formula & symmetry & system & theory & remark & result \\
\hline
Al$_2$Bi$_3$GaH$_3$Rb$_3$ & No. 146 & +2% uniaxial strain along [1-100] & DFT-PBEsol & - & lowest ω$_{opt}$(Γ) (< 0 if imaginary) 45.79 cm⁻¹ \\
CoPtNi4 & P2/m & - & DFT-PBEsol & doubtful: it relaxed to a cell whose proportions differ from the given one's by over 8% & near-Fermi-level density of states (DOS, window half-width ≈ 0.4 eV) 1.360 states/eV per atom; spin polarisation near the Fermi level -62.32 %; maximum zone-centre vibrational frequency of the computational cell 290.2 cm⁻¹; largest atomic spin magnetic moment 1.777 Bohr magnetons \\
CTi$_2$Zr & No. 12 & - & rev-vdW-DF2 & doubtful & average Fermi velocity 2.349 10⁵ m/s \\
C$_2$SbV$_4$Zn & No. 187 & - & DFT-PBEsol & - & incompressibility 165 GPa \\
Ba2Co3IrCu2 & Pm & - & PBEsol+DMFT & - & theoretical E$_{gap}$ 0.0 eV \\
C$_2$Ge$_6$PbSi$_7$ & No. 44 & +1.6% uniaxial strain along [001], other dimensions held & r2SCAN+rVV10 & - & near-Fermi-level density of states (DOS, window half-width ≈ 0.4 eV) 0.194 states/eV per atom \\
Ba$_2$Bi$_4$Mg$_2$Sr & No. 12 & - & DFT (r2SCAN) & - & calculated density 6.366 g/cc; mean nearest-neighbour (NN) spacing 3.165 angstrom; unit-cell parameter a 17.98 angstrom; b lattice parameter 4.975 angstrom; lattice constant c 7.795 angstrom; β (conventional cell) 111.1 ° \\
CaMgSn2O6 & R3 & - & MACE-MPA-0 (machine-learned potential) & - & ΔE$_f$ -2.3 eV atom⁻¹ \\
Ba3HfZr2O9 & P-3m1 & +1.12% shear strain between [0001] and [11-20] & hybrid DFT (HSE06) & - & mean nearest-neighbour (NN) spacing 2.260 angstrom; shortest O nearest-neighbour distance 2.079 angstrom; first-shell O bond distance (max.) 2.106 angstrom \\
MnO$_2$Zn & No. 115 & - & vdW-DF-cx & - & net spin moment 1.2 μB per atom \\
Ag$_3$AuIn$_2$ & No. 6 & - & SOGGA11 & - & near-Fermi-level density of states (DOS, window half-width ≈ 0.2 eV) 0.265 states/eV per atom \\
CrFe4Cu & F-43m & - & DFT-PBEsol & doubtful & lowest ω$_{opt}$(Γ) (< 0 if imaginary) 101.2 cm⁻¹ \\
BaCdO$_6$Pt$_2$ & No. 38 & - & DFT-PBEsol & - & theoretical E$_{gap}$ 0.7 eV \\
AgAu$_2$Mg$_3$ & No. 123 & - & LDA (VWN) & - & near-Fermi-level density of states (DOS, window half-width ≈ 0.2 eV) 0.293 states/eV per atom \\
P$_2$Te$_4$TiZr$_3$ & No. 6 & - & HSE06+D3(BJ) & - & average volume per atom 22 Å³/atom \\
MnCrAlB2 & C2/m & - & hybrid DFT (HSE06) & - & isotropic aggregate V$_S$ 5.958 km/s; Debye temperature derived from elastic moduli 943.0 K \\